{"compound": "reaction Mo((CH3)3CN)2(N(CH3)2)2* → Mo((CH3)3CN)2(CH3NCH2)(N(CH3)2)* + H* on Mo(321)", "method": "harmonic transition-state theory on r²SCAN+rVV10//rev-vdW-DF2", "remark": "the same calculation in rev-vdW-DF2 missed its lab check on barriers; only an estimate, as no saddle converged; further bonds break past the saddle", "log10 of the forward rate constant in s⁻¹ (200 °C)": 9.2, "log10 of the forward rate constant in s⁻¹ (300 °C)": 9.8, "log10 of the forward rate constant in s⁻¹ (400 °C)": 10.2, "log10 of the backward rate constant in s⁻¹ (300 °C, per site at unit coverages)": -4.9, "log10 of the reaction probability per collision from the gas (300 °C)": 0.0}
{"compound": "Ge-doped InAs (F-43m, 6.25% of As sites substituted, 1.1×10²¹ cm⁻³)", "system": "ordered array of charge-neutral dopants, undoped lattice constants from r2SCAN+rVV10", "method": "DFT (r2SCAN)", "remark": "not checked against measurements", "mean linear lattice strain if the cell were freed [%]": 0.030, "linear lattice strain per dopant density [Å³]": 0.27, "computed change in the band gap from the dopants' lattice strain alone [eV]": -0.005}
{"compound": "Mo(NH3)(OH)* dissociation to Mo(NH3)* + OH* on β-Mo2N(001) (Mo/N termination)", "method": "rev-vdW-DF2", "remark": "this method missed its lab check", "activation barrier from the adsorbed reactant [eV]": 0.71}
{"compound": "Si0.5Ge0.5(100), with OH on each dimer's Si and H on its Ge, on alternate sides of the row", "system": "O atom (in Cl2HMoO2; bonded to Mo; accepting an H bond from O) of reacted MoO2Cl2 (split into Cl2MoO (on Ge and H) and O (on Ge and Si)), coverage 0.82 per nm²", "method": "r²SCAN on r²SCAN+rVV10 geometries", "remark": "one random arrangement of the alloy; other products may be lower; less sure, as electrons probably drifted into a level that the hole pulls down", "Bader charge of O (with the core hole, counting its charge) [e]": -0.53, "adsorbate's gain of Bader electrons with the core hole (which overstates the charge transfer)": 0.50}
{"compound": "non-polar orthorhombic (Pbcn) Hf0.5Zr0.5O2 with Ge on 18.8% of the cation sites", "system": "stress-free, one quasi-random Hf13Zr13Ge6O64 cell", "method": "r²SCAN+rVV10", "volume per cation site [Å³]": 33.53}
{"compound": "an isolated pair of neutral S and W atoms", "system": "lowest electronic state found, relative to the separate atoms", "method": "scalar-relativistic PBE0", "remark": "not checked against measurements", "interaction energy (0.25 Å apart) [eV]": 10912.6, "interaction energy (0.3 Å apart) [eV]": 6948.9, "interaction energy (0.35 Å apart) [eV]": 4646.5, "interaction energy (0.4 Å apart) [eV]": 3220.9, "interaction energy (0.45 Å apart) [eV]": 2273.8, "interaction energy (0.5 Å apart) [eV]": 1630.5}
{"compound": "dimer-reconstructed Si(100)-(2×1) surface with each dimer atom capped by one H", "system": "etch step (*Si)SiF3 + HF(g) + NH3(g) → *SiH + NH3(g) + SiF4(g) (HF breaking the last Si-Si back bond, with NH3 as the proton's relay; once the site has reacted with 2 HF), periodic surface cell, 1.18 nm² in area", "method": "transition-state theory on ωB97M-V//r²SCAN+rVV10 with a CCSD(T) cluster correction", "remark": "r2SCAN+rVV10 missed its lab check on barriers; a higher saddle may lie on the way", "log10 of the rate constant of crossing the barrier in s⁻¹ (from an intermediate, 25 °C)": 3.2, "log10 of the rate constant of crossing the barrier in s⁻¹ (from an intermediate, 250 °C)": 7.6, "log10 of the rate constant of crossing the barrier in s⁻¹ (from an intermediate, 600 °C)": 9.9}
{"compound": "a-In–Ga–Zn–O with cation ratio In:Ga:Zn = 3:1:2", "system": "Zn atom (bonded to 4 O; 3.67 Å from the defect) at an O vacancy (charge +2; the missing O was bonded to 2 In and 2 Zn; nearest metals Zn at 1.9 Å, In at 2.2 Å, In at 2.3 Å, Zn at 2.5 Å and In at 3.6 Å)", "method": "DFT (r2SCAN)", "remark": "not checked against measurements; a learned potential made the glass; without the cell's charged background, about 0.2 eV higher per unit of positive charge; with the core hole its sign may differ", "initial-state Zn 1s binding-energy shift (relative to its element's mean in the defect-free film) [eV]": 0.35, "initial-state Zn 1s binding-energy shift (relative to the same atom without the defect) [eV]": 0.09}
{"compound": "bare TiN(100)", "system": "reaction WF6 → WF5* + F* at a full inhibitor layer of bis(dimethylamino)dimethylsilane (bound by SiMe2(NMe2)2 → SiC4H12N* + C2H6N*; 1.1 per nm²), less one molecule per cell,, 1.78 nm² cell", "method": "rev-vdW-DF2//r²SCAN+rVV10", "remark": "not checked against measurements; its electronic state is in doubt", "transition-state energy (relative to the separated reactants) [eV]": -2.64, "activation barrier (from the adsorbed state) [eV]": 0.60, "shift of the transition-state energy by the inhibitor (inhibited less uninhibited surface, each at its best site) [eV]": -0.29, "reaction energy (from the separated reactants to the adsorbed products) [eV]": -4.15}
{"compound": "molecular O2 trapped interstitially in an amorphous In/Ga/Zn oxide, In:Ga:Zn = 1:3:2", "method": "DFT (r2SCAN)", "remark": "a learned potential made the glass; not checked against measurements, and a related check on crystals missed", "standard deviation over sites beside voids of the effective correlation energy U [eV]": 0.35}
{"compound": "amorphous In-Ga-Zn oxide (In:Ga:Zn = 1:3:6)", "system": "Zn atom (bonded to 3 O; to 4 O without the defect; 1.76 Å from the defect) at an O vacancy (charge 0; the missing O was bonded to 1 In, 2 Ga and 1 Zn; nearest metals Ga at 1.7 Å, Ga at 1.7 Å, Zn at 1.8 Å, In at 2.7 Å and Ga at 3.2 Å)", "method": "HSE06 on r²SCAN geometries", "remark": "such values missed their lab check; a learned potential made the glass", "quadrupole coupling C_Q of ⁶⁷Zn [MHz]": 23.1}
{"compound": "amorphous In2O3", "system": "O atom (neighbours In at 2.08 Å (which has 5 O), In at 2.21 Å (6 O), In at 2.27 Å (4 O), In at 2.35 Å (6 O); 3.32 Å from the defect) at an O vacancy (charge +1; the missing O was bonded to 3 In; nearest metals In at 2.0 Å, In at 2.1 Å, In at 2.5 Å, In at 3.4 Å and In at 3.7 Å)", "method": "HSE06 on r²SCAN geometries", "remark": "a learned potential made the glass; this form is never the stable one in HSE06", "net s spin on the atom (in its PAW sphere) [electrons]": 0.005, "net p spin on the atom (in its PAW sphere) [electrons]": 0.065}
{"compound": "In_6 cluster on the clean α-Al2O3(0001) surface", "system": "unreacted with the surface", "method": "r²SCAN+rVV10", "remark": "this method missed its lab check; the flat form isn't level", "energy of the heaped or upright form less the flat-lying form [eV]": -0.07}
{"compound": "β-Si3N4", "space_group": "P63/m", "system": "Fe on Si's site, charge +1, spin 5/2, about Cs symmetry, nucleus: N with 2 Si at 1.74 Å and 1 Fe at 1.85 Å, 1.85 Å from the atom with the most spin", "method": "r²SCAN on HSE06 geometries", "remark": "a state with opposed spins is lower; not HSE06's ground state; in a test radical the isotropic part was over 25% off the all-electron value", "isotropic ¹⁴N hyperfine coupling a [MHz]": 2.60, "axial ¹⁴N hyperfine coupling b (A∥ = a + 2b) [MHz]": -1.69}
{"compound": "surface reaction Ta(CH3)3Cl2(ads) + AlI3(ads) → Ta(CH3)3Cl(ads) + AlClI3(ads) on Al-terminated Al3Ta(110)", "method": "harmonic transition-state theory on RPBE//rev-vdW-DF2", "remark": "an adsorbed state has a lower form, perhaps behind a barrier; no saddle was found on the path; further bonds break past the saddle", "log10 of the forward rate constant in s⁻¹ (200 °C, per site at unit coverages)": 7.2, "log10 of the forward rate constant in s⁻¹ (300 °C, per site at unit coverages)": 8.6, "log10 of the forward rate constant in s⁻¹ (400 °C, per site at unit coverages)": 9.6}
{"compound": "an extra Mg atom in densified amorphous SiO2", "system": "charge +2, mean over cells' lowest sites", "method": "DFT (r2SCAN)", "remark": "the glass is a bond-switching model", "Bader charge of Mg [e]": 1.79, "net spin moment [μB]": 0}
{"compound": "P21/c phase of HfO2", "system": "epitaxially strained to the (101) plane of the polar phase at +2% biaxial strain, in its own lowest-energy orientation", "method": "r²SCAN+rVV10", "remark": "not checked against measurements", "mean static permittivity (at fixed strain)": 17.6, "static permittivity normal to the film (at fixed strain, with its long axis at about 45° to the film's normal, its twofold axis in the film's plane and the normal within its obtuse angle)": 19.8, "mean optical permittivity": 4.72, "lowest principal static permittivity (at fixed strain)": 15.3, "middle principal static permittivity (at fixed strain)": 17.3, "highest principal static permittivity (at fixed strain)": 20.1}
{"compound": "aqueous equilibrium [NbO(OH)4(H2O)]⁻ + C2H5NO2 ⇌ [NbO(C2H4NO2)(OH)3]⁻ + 2 H2O", "system": "ligand, in any protonation state: glycinate", "method": "ωB97M-V/SMD//B3LYP-D4 with 12 explicit outer waters", "remark": "not checked against measurements, and ωB97M-V/SMD's mean absolute error on binding constants is 1.8 log units", "log10 of the equilibrium constant at 25 °C": 2.6, "standard Gibbs energy of reaction at 25 °C [kJ/mol]": -14.7}
{"compound": "the gas-phase ligand exchange MoOF4 + AlH3 → MoH(O)F3 + AlH2F", "method": "CCSD(T)//ωB97X-D3(BJ)", "remark": "not checked against measurements; its basis overbinds saddles with such heavy atoms, so the barrier is probably too low", "transition-state enthalpy at 298 K (relative to the separated reactants, singlet path, step 2 of 2) [kJ/mol]": -125.3}
{"compound": "α-quartz SiO2", "system": "Ga_{Si}–B_{Si}, charge -1, spin 1/2, about C1 symmetry, nucleus: O with 1 B at 1.44 Å and 1 Si at 1.60 Å, 2.31 Å from the atom with the most spin", "method": "r²SCAN on HSE06 geometries", "remark": "in a test radical the isotropic part was over 25% off the all-electron value", "isotropic ¹⁷O hyperfine coupling a [MHz]": -7.00, "axial ¹⁷O hyperfine coupling b (A∥ = a + 2b) [MHz]": -14.8}
{"compound": "gaseous ZnCl(OPh)", "system": "name: chloro(phenoxo)zinc", "method": "ωB97M-V//ωB97X-D3(BJ)", "remark": "not checked against measurements", "vertical ionization energy [eV]": 8.27, "adiabatic ionization energy [eV]": 7.97, "vertical electron affinity [eV]": 0.07, "adiabatic electron affinity [eV]": 1.18, "anion vertical detachment energy [eV]": 2.59}
{"compound": "elementary step WOCl4* + SiH3* → WOCl3* + SiH3Cl* on Si-terminated tetragonal WSi2(112)", "method": "RPBE//rev-vdW-DF2", "remark": "this method puts whole depositions too far uphill; the surface itself rearranges", "reaction energy (each species adsorbed separately) [eV]": 0.26}
{"compound": "Ge", "space_group": "Fd-3m", "system": "coherent twin boundary on (111)", "method": "HSE06 on r²SCAN geometries", "remark": "not checked against measurements", "fault energy [mJ/m²]": 31.5}
{"compound": "ZnO", "system": "As_{O} center, charge 0, spin 1/2, about Cs symmetry, nucleus: Zn with 3 O at 1.95 to 1.97 Å and 1 As at 2.33 Å, 2.33 Å from the atom with the most spin", "method": "DD-PBE0 on HSE06 geometries", "remark": "the isotropic part lacks core polarization", "isotropic ⁶⁷Zn hyperfine coupling a [MHz]": 9.00, "axial ⁶⁷Zn hyperfine coupling b (A∥ = a + 2b) [MHz]": 4.31}
{"compound": "amorphous indium gallium oxide with an atomic In:Ga ratio of 2:1", "system": "In atom (bonded to 5 O at 2.03 to 2.16 Å), quenched sample no. 2, free of defects", "method": "HSE06 on r²SCAN geometries", "remark": "such values missed their lab check, which had only other elements; a learned potential made the glass", "quadrupole coupling C_Q of ¹¹⁵In [MHz]": 300}
{"compound": "bare (111) face of copper", "system": "tetrakis(dimethylamido)hafnium adsorbed on a full inhibitor layer of (dimethylamino)dimethyl(octyl)silane (bound by SiMe2(nOct)(NMe2) → SiC12H28N* + ½ H2; 1.3 per nm²), less one molecule per cell,, 1.48 nm² of surface per supercell", "method": "optB88-vdW//r²SCAN+rVV10", "remark": "not checked against measurements", "molecular adsorption energy (negative if bound) [eV]": -1.62}
{"compound": "the gas-phase dissociative ionization e⁻ + i-C3F7CN → (CF3)2CCN + F⁺ + 2 e⁻", "system": "parent molecule: heptafluoroisobutyronitrile", "method": "r²SCAN-D4//ωB97X-D3(BJ)", "thermochemical threshold energy at 0 K [eV]": 21.42}
{"compound": "BaCuSb", "space_group": "P6_3/mmc", "system": "after r2SCAN structural relaxation", "method": "r²SCAN + SOC + Boltzmann transport with a constant mean free path", "remark": "not checked against measurements; without dispersion, so weakly bound layers or chains may lie too far apart; its Fermi surface is small, so slight doping could change this greatly; it has a gap, or nearly one, in some functional, so may be no metal", "transverse orbital magnetoresistance Δρ/ρ (averaged over three axes, with field times mean free path at 100 T nm) [%]": 3.0, "transverse orbital magnetoresistance Δρ/ρ (averaged over three axes, with field times mean free path at 1000 T nm) [%]": 200, "longitudinal orbital magnetoresistance Δρ/ρ (averaged over three axes, with field times mean free path at 100 T nm) [%]": 0.12, "longitudinal orbital magnetoresistance Δρ/ρ (averaged over three axes, with field times mean free path at 1000 T nm) [%]": 1.9}
{"compound": "hydroxylated monoclinic ZrO2(-111), with 4.5 bridging OH per nm²", "system": "reaction [C4H9S]* + Ru(EtCp)2 → EtCp* + [C4H9S]Ru(EtCp) (Ru(EtCp)2 = bis(ethylcyclopentadienyl)ruthenium) at a full inhibitor layer of butanethiol (bound by BuSH + OH* → C4H9S* + H2O; 3.0 per nm²), 1.33 nm² cell, gas at 10 Pa", "method": "transition-state theory on rev-vdW-DF2//r²SCAN+rVV10", "remark": "not checked against measurements; no saddle was found; the products lie above the transition state; with estimated vibrations", "log10 of the net rate per site in s⁻¹, ignoring competing reactions (150 °C)": -31.8, "log10 of the net rate per site in s⁻¹, ignoring competing reactions (250 °C)": -24.9, "log10 of the net rate per site in s⁻¹, ignoring competing reactions (350 °C)": -20.2}
{"compound": "SrTiO3 perovskite (2 Gd_Sr + 1 Sr vacancy per 8 f.u.)", "system": "lowest arrangement found, stress-free, space group Pmm2, pseudocubic axes a ≤ b ≤ c", "method": "DFT-PBEsol", "remark": "the same calculation in r2SCAN+rVV10 missed its lab check; the cell is polar, so this may be a frozen ferroelectric's response; omits the quantum motion that keeps real SrTiO3 non-polar", "soft-mode frequency along a [cm-1]": 90, "soft-mode frequency along b [cm-1]": 91, "soft-mode frequency along c [cm-1]": 138, "soft-mode share of the ionic permittivity along a": 0.23, "soft-mode share of the ionic permittivity along b": 0.24, "soft-mode share of the ionic permittivity along c": 0.17}
{"compound": "HfF4(100) with one added HfF4 unit", "system": "reaction Hf* + 4 F* + Sn(acac)2(g) → HfF3(acac)(g) + SnF(acac)(g) at the added Hf atom (originally bonded to 6 F), periodic surface cell, 1.52 nm² in area", "method": "rev-vdW-DF2//r²SCAN+rVV10", "remark": "r2SCAN+rVV10 missed its lab check on which materials etch", "overall reaction energy per atom removed [eV]": 0.95}
{"compound": "GaAs", "system": "B_{As} center, defect charge of -2", "method": "DFT (r2SCAN)", "on-site force constant of B (in any direction) [eV/Å²]": 13.8}